First-principles data

Compound	Symmetry	Functional	Remark	Result	experiment
Si7Ge2C2Sn3	Cm, #8	PET-MAD-S 1.6 (machine-learned potential)	-	Hill-averaged shear modulus GH 49.89 GPa; E_VRH 124.5 GPa; highest Gamma-point phonon wavenumber of the calculated cell 738.9 1/cm; Hill-averaged Poisson ratio 0.247; longitudinal sound velocity vl (polycrystalline) 5.875 km/s; shear sound speed (polycrystalline) 3.404 km/s	-
In2PSb	P3m1	DFT (PBEsol)	doubtful	Hill-averaged shear modulus GH 23.01 GPa; E_VRH 60.03 GPa; elastic modulus C11 83.13 GPa; elastic modulus C12 38.44 GPa; elastic modulus C13 28.73 GPa; elastic modulus C33 103.5 GPa	-
NbMn	R-3m, #166	PET-OMat-S (machine-learned potential)	-	Hill-averaged shear modulus GH 26.48 GPa; E_VRH 75.93 GPa; elastic modulus C11 257.5 GPa; elastic modulus C12 140.8 GPa; elastic modulus C13 160.7 GPa; elastic modulus C33 291.0 GPa	-
BeGeAs2	R3m, #160	PET-MAD-S 1.6 (machine-learned potential)	-	Hill-averaged shear modulus GH 49.03 GPa; E_VRH 118.4 GPa; elastic modulus C11 143.2 GPa; elastic modulus C12 37.44 GPa; elastic modulus C13 26.45 GPa; elastic modulus C33 140.8 GPa	-
sc As	-	MACE-MPA-0 (machine-learned potential)	-	Hill-averaged shear modulus GH 43.53 GPa; E_VRH 111.3 GPa; elastic modulus C11 217.2 GPa; elastic modulus C12 17.37 GPa; elastic modulus C44 23.03 GPa	As (R-3m): Young's modulus 39 GPa
InGaAlN3	P21, #4	PET-OMAD-S+D3(BJ) (machine-learned potential)	-	Hill-averaged shear modulus GH 86.24 GPa; E_VRH 222.2 GPa; Hill-averaged Poisson ratio 0.288; empirical-model Hv 13.02 GPa; longitudinal sound velocity vl (polycrystalline) 7.052 km/s; shear sound speed (polycrystalline) 3.845 km/s	-
Hg2TeSe	P-4m2, #115	DFT (PBEsol)	doubtful	Hill-averaged shear modulus GH 11.90 GPa; E_VRH 32.86 GPa; Hill-averaged Poisson ratio 0.381; longitudinal sound velocity vl (polycrystalline) 2.793 km/s; shear sound speed (polycrystalline) 1.224 km/s; elastic-constant Debye temperature TD 129.9 K	-
Mg2In3GaO8	R-3m, #166	SevenNet-l3i5 (machine-learned potential)	-	Hill-averaged shear modulus GH 58.06 GPa; E_VRH 152.6 GPa; highest Gamma-point phonon wavenumber of the calculated cell 587.9 1/cm; energy relative to the composition-weighted average of MgGa2O4 and MgIn2O4 in their Fd-3m forms 24.10 meV/atom; Hill-averaged Poisson ratio 0.314; longitudinal sound velocity vl (polycrystalline) 6.223 km/s	-
TiNbAlC	P-6m2, #187	MACE-MPA-0 (machine-learned potential)	-	Hill-averaged shear modulus GH 91.51 GPa; E_VRH 228.3 GPa; elastic modulus C11 281.7 GPa; elastic modulus C12 115.0 GPa; elastic modulus C13 77.68 GPa; elastic modulus C33 258.2 GPa	-
Mg2SiGeO6	Cm, #8	SevenNet-0 (machine-learned potential)	-	Hill-averaged shear modulus GH 64.83 GPa; E_VRH 161.4 GPa; highest Gamma-point phonon wavenumber of the calculated cell 976.9 1/cm; energy relative to the composition-weighted average of MgGeO3 and MgSiO3 in their C2/m forms 11.14 meV/atom; Hill-averaged Poisson ratio 0.245; longitudinal sound velocity vl (polycrystalline) 7.152 km/s	-
Cs2SiAsP	Ima2	MACE-MPA-0 (machine-learned potential)	-	Hill-averaged shear modulus GH 6.19 GPa; E_VRH 17.06 GPa; highest Gamma-point phonon wavenumber of the calculated cell 419.9 1/cm; energy relative to the composition-weighted average of Cs2SiP2 and Cs2SiAs2 in their Ibam forms 3.868 meV/atom; Hill-averaged Poisson ratio 0.378; longitudinal sound velocity vl (polycrystalline) 2.854 km/s	-
MgZn3Sn2O8	R-3m, #166	DFT (PBE)	-	Hill-averaged shear modulus GH 51.43 GPa; E_VRH 138.2 GPa; energy relative to the composition-weighted average of Zn2SnO4 and Mg2SnO4 in their Fd-3m forms -1.273 meV/atom; Hill-averaged Poisson ratio 0.343; longitudinal sound velocity vl (polycrystalline) 6.079 km/s; shear sound speed (polycrystalline) 2.969 km/s	-